Simulation summary

In₃GaSb₄ in P4̄3m, #215, (100) facet by RPBE (remark: on (100), C next to In, O to In and Sb) => dissociative adsorption barrier of gas-phase CO₂ (RPBE) 1.882 eV, CO₂ dissociation TS energy (RPBE) 1.88 eV
CdInSbTe in R3m, (11-20) surface by RPBE (remark: on (11−20), C next to In, O to Cd and Sb) => dissociative adsorption barrier of gas-phase CO₂ (RPBE) 2.159 eV, CO₂ dissociation TS energy (RPBE) 2.16 eV
YIn₂Sn in P4/mmm, #123, (111) facet by RPBE (remark: on (111), C next to In, O to In and Y) => dissociative adsorption barrier of gas-phase CO₂ (RPBE) 0.926 eV, CO₂ dissociation TS energy (RPBE) 0.93 eV
LiCu₂Sn in P6₃/mmc, #194, (112̄0) facet by RPBE (remark: on (11−20), nearest to Cu and Li) => dissociative adsorption barrier of gas-phase CO₂ (RPBE) 0.69 eV, DFT-RPBE CO₂ dissociation barrier relative to the adsorbed molecule 0.94 eV, CO₂ dissociation TS energy (RPBE) 0.69 eV, dissociative chemisorption energy of CO₂ with fragments on neighbouring sites at the RPBE level 0.10 eV
NdCo₂Ge₂ in I4/mmm, #139, (001) facet by RPBE (remark: on the Nd side of (001), with the saddle 0.42 eV below the gas) => dissociative adsorption barrier of gas-phase CO₂ (RPBE) 0.00 eV
ZrCuZn₅ in P4/mmm, #123, (001) facet by RPBE (remark: on (001), C next to Cu, O to Zn) => dissociative adsorption barrier of gas-phase CO₂ (RPBE) 1.24 eV, CO₂ dissociation TS energy (RPBE) 1.24 eV
Pt₂SeS in P4̄m2, #115, (110) facet by RPBE (remark: on (110), C next to Pt, O to Se) => dissociative adsorption barrier of gas-phase CO₂ (RPBE) 2.235 eV
Cu₁₃Si₂ in P1̄, #2, (031) facet by RPBE (remark: on (031), C next to Cu, O to Si) => dissociative adsorption barrier of gas-phase CO₂ (RPBE) 1.228 eV, CO₂ dissociation TS energy (RPBE) 1.23 eV
CuGeAsTe in R3m, #160, (0001) facet by RPBE (remark: on the As side of (0001), C nearest to Ge, O to As) => dissociative adsorption barrier of gas-phase CO₂ (RPBE) 2.513 eV, CO₂ dissociation TS energy (RPBE) 2.51 eV
Cd₂GeAs₄ in Pnma, #62, (001) facet by RPBE (remark: on (001), C next to Cd, O to As) => dissociative adsorption barrier of gas-phase CO₂ (RPBE) 2.188 eV, CO₂ dissociation TS energy (RPBE) 2.19 eV
MnCo₇ in Fm3̄m, #225, (111) facet by RPBE (remark: on the Co side of (111), next to Co) => dissociative adsorption barrier of gas-phase CO₂ (RPBE) 0.782 eV
TiGa2 in I41/amd, (116) surface by RPBE (remark: on (116), C next to Ga and Ti, O to Ti) => dissociative adsorption barrier of gas-phase CO₂ (RPBE) 0.333 eV
Pd₄Cu₃Ge in I4/mmm, #139, (100) facet by RPBE (remark: on (100), nearest to Cu and Pd) => dissociative adsorption barrier of gas-phase CO₂ (RPBE) 1.82 eV, CO₂ dissociation TS energy (RPBE) 1.82 eV, dissociative chemisorption energy of CO₂ with fragments on neighbouring sites at the RPBE level 1.14 eV
Cu₂SeCl in I4̄2d, #122, (101) facet by RPBE (remark: on the Cu side of (101), C next to Cu, O to Cu and Se) => dissociative adsorption barrier of gas-phase CO₂ (RPBE) 2.981 eV, dissociative chemisorption energy of CO₂ with fragments on neighbouring sites at the RPBE level 2.78 eV, CO₂ dissociation TS energy (RPBE) 2.98 eV
Ga4Bi3As in P-43m, (110) surface by RPBE (remark: on the Ga2BiAs side of (110), C next to Ga, O to Bi and Ga) => dissociative adsorption barrier of gas-phase CO₂ (RPBE) 1.802 eV, CO₂ dissociation TS energy (RPBE) 1.80 eV
HoGa2 in P6/mmm, (10-11) surface by RPBE (remark: on (10−11), with the saddle 0.32 eV below the gas) => dissociative adsorption barrier of gas-phase CO₂ (RPBE) 0.00 eV
AgGeSiP3 in Cm, (010) surface by RPBE (remark: on (010), C next to P, O to Si) => dissociative adsorption barrier of gas-phase CO₂ (RPBE) 0.732 eV, dissociative chemisorption energy of CO₂ with fragments on neighbouring sites at the RPBE level 0.69 eV, CO₂ dissociation TS energy (RPBE) 0.73 eV
hexagonal Ni₃N, (112̄1) facet by RPBE (remark: on (11−21), next to Ni) => dissociative adsorption barrier of gas-phase CO₂ (RPBE) 0.685 eV, dissociative chemisorption energy of CO₂ with fragments on neighbouring sites at the RPBE level -0.49 eV, CO₂ dissociation TS energy (RPBE) 0.68 eV
ScIr₅ in Cmmm, #65, (131) facet by RPBE (remark: on (131), with the saddle 0.02 eV below the gas) => dissociative adsorption barrier of gas-phase CO₂ (RPBE) 0.00 eV
TaZnAl in Amm2, #38, (100) facet by RPBE (remark: on the Ta side of (100), with the saddle 1.02 eV below the gas) => dissociative adsorption barrier of gas-phase CO₂ (RPBE) 0.00 eV
AgIn3Sb2Te2 in P-4m2, (100) surface by RPBE (remark: on the In2SbTe side of (100), C next to In, O to In and Sb) => dissociative adsorption barrier of gas-phase CO₂ (RPBE) 2.139 eV, CO₂ dissociation TS energy (RPBE) 2.13 eV
KPdSn₃ in I4mm, #107, (001) facet by RPBE (remark: on the Pd side of (001), C next to Pd, O to Pd and Sn) => dissociative adsorption barrier of gas-phase CO₂ (RPBE) 2.106 eV, dissociative chemisorption energy of CO₂ with fragments on neighbouring sites at the RPBE level 1.33 eV, CO₂ dissociation TS energy (RPBE) 2.11 eV
SrNiSn₃ in I4mm, #107, (112) facet by RPBE (remark: on the Ni side of (112), C next to Ni, O to Sn and Sr) => dissociative adsorption barrier of gas-phase CO₂ (RPBE) 0.749 eV, DFT-RPBE CO₂ dissociation barrier relative to the adsorbed molecule 1.17 eV, CO₂ dissociation TS energy (RPBE) 0.75 eV